DFT results

DFT-PBEsol gives MgPbSSe5Sn4 in Pm an average bond length from Se to its 6 closest atoms of 2.964 Å and an average bond length from S to its 6 closest atoms of 2.886 Å.
DFT-r2SCAN predicts that LaNa2Se4Y in P2/m has a unit cell dimension a of 7.348 Å, a lattice constant b of 4.250 Å, a unit-cell edge length c of 7.369 Å, a D_calc of 4.514 g cm⁻³, a ⟨d_NN⟩ of 2.948 Å and a conventional unit cell angle β of 109.5 degrees.
revTPSS predicts that AsHSrZn in P3m1 has a direction-averaged hole mass m_h (harmonic mean) of 0.451 mₑ.
HISS predicts that AlGa2In2N5 in R3m has an atomic volume of 13 Å3/atom.
MN12-SX gives Na2SrSbH in P4/mmm a theoretical E_gap of 1.0 eV.
PBEsol+D3 gives Ag2BGaTe4 in I-4 an electron band mass of 0.09 mₑ.
SevenNet-0 (machine-learned potential) gives AsF3O4Sn3 in R3 a shear modulus (VRH average) of 9.38 GPa, a VRH Young's modulus of 20.99 GPa, an elastic tensor component C11 of 17.20 GPa, an elastic tensor component C12 of 0.91 GPa, an elastic tensor component C13 of 2.77 GPa and an elastic tensor component C33 of 43.65 GPa.
rev-vdW-DF2 predicts that Be2BiPb2Sb3 in C2 (remark: doubtful: it includes the strain energy of another functional's geometry) has an E_form of 0.2 eV/atom.
r2SCAN+SOC predicts that B2HfMo in Amm2 has a DOS near E_F (about ±0.2 eV) of 0.141 states/eV per atom.
DFT-PBEsol gives B2CaHfO6 in R-3c ((0001) in-plane biaxial strain of -1.2%) a lowest zone-centre optic mode frequency (negative when imaginary) of 48.76 cm⁻¹, a ⟨ε_∞⟩ of 3.424, a mean long-wavelength refractive index of 1.850 and an optical birefringence (extraordinary minus ordinary) of -0.121.
DFT-PBEsol gives TlHPbF6 in P1 (remark: doubtful) a direction-averaged hole mass m_h (harmonic mean) of 2.893 mₑ.
DFT-HSE06 predicts that CdCsKO2 in C2/m has a theoretical E_gap of 2.1 eV.
DD-RSH-CAM gives h-boron nitride (under uniaxial strain of +1% in the [11-20] direction, other dimensions fixed) a theoretical E_gap of 6.5 eV. Experiment gives unstrained BN (hexagonal, P63/mmc) a band gap of 6.4 eV (approximate).
DFT-PBEsol gives Ag2AsCs4P in Amm2 (remark: doubtful) a static ε_r of 13.
DFT (LDA) gives GePbSe2Sn2Te2 in Pm (remark: doubtful: it includes the strain energy of another functional's geometry) a mixing enthalpy with respect to P21/m SnGeSeTe and P21/m SnPbSeTe of 20.68 meV atom⁻¹.
HSEsol predicts that MoIr7 in Fm-3m has an atomic volume of 14 Å3/atom.
DFT-HSE06 gives As3SbSc6Se2 in C2 a theoretical E_gap of 0.0 eV.
BLYP predicts that AlCo2Ge2 in P-3m1 has a theoretical E_gap of 0.0 eV.
DFT-PBEsol predicts that CrIr3Mn3V in P-6m2 has an atomic volume of 12 Å3/atom.
AK13 predicts that BeCdGe2Sb4 in I-4 has a theoretical smallest direct gap of 0.392 eV.
DFT-PBEsol predicts that CdCu3Pd2 in P4/mmm (remark: doubtful: the cell is unstable against strain in DFT) has an elastic tensor component C11 of 147.6 GPa, an elastic tensor component C12 of 165.6 GPa, an elastic tensor component C13 of 134.9 GPa, an elastic tensor component C33 of 204.4 GPa and an elastic tensor component C44 of 83.54 GPa.
DFT-PBEsol gives P4Ta2VW in P-6m2 a B_0 of 217 GPa.
DFT-r2SCAN gives AsCaCdSbSr in Cmc21 (under uniaxial strain of +2% in the [100] direction, other dimensions fixed) an E(ε) − E(0) of 3.422 meV atom⁻¹ and an applied uniaxial stress (σ > 0 for tension) of 1.819 GPa.
DFT-r2SCAN gives F3Li3MoO3 in R3 (P = 3 GPa) an atomic volume of 10 Å3/atom.